First-principles data

## Cd2ZnAsI3 (Pm)
r²SCAN+rVV10 results
formation enthalpy: -0.49 eV per atom

## B5As4P (I-4m2)
HSE06 hybrid DFT results
formation enthalpy: -0.17 eV per atom

## Cs2PtC18H18Cl6 (P-3m1)
r²SCAN+rVV10 results
formation enthalpy: -0.40 eV per atom

## Li2CoFeO4 (R-3m)
r²SCAN+U results
formation enthalpy: -1.79 eV per atom

## β-AgI (P63mc)
r2SCAN meta-GGA results
formation enthalpy: -0.31 eV per atom
experiment: formation enthalpy -14.9 kcal/mol, or -0.323 eV/atom (hexagonal)

## C1b MnNiSb
r2SCAN meta-GGA results
formation enthalpy: -0.38 eV per atom

## AcP (P63/mmc)
r2SCAN meta-GGA results
formation enthalpy: -1.64 eV per atom

## Cs2BiVO6 (cesium bismuth vanadium oxide) (P21/m)
r2SCAN meta-GGA results
formation enthalpy: -1.81 eV per atom

## As38B38GeSi (P3)
HSE06 hybrid DFT results
formation enthalpy: -0.09 eV per atom

## CsTaI6 (cesium tantalum iodide) (C2/c)
r²SCAN+rVV10 results
formation enthalpy: -0.88 eV per atom

## BaCsHfNbO6 (F-43m)
r2SCAN meta-GGA results
formation enthalpy: -3.10 eV per atom

## BaNi2Ge2 (barium nickel germanide) (I4/mmm)
r2SCAN meta-GGA results
formation enthalpy: -0.49 eV per atom

## NaZr2N3 (sodium zirconium nitride) (P-3m1)
HSE06 hybrid DFT results
formation enthalpy: -1.48 eV per atom

## LiGa6Si (lithium gallium silicide) (Cmce)
r²SCAN+rVV10 results
formation enthalpy: -0.10 eV per atom

## Ge2N9Ti6 (R-3m)
r2SCAN meta-GGA results
formation enthalpy: -1.40 eV per atom

## intermetallic WRuOs6 (P-6m2)
r2SCAN meta-GGA results
formation enthalpy: -0.04 eV per atom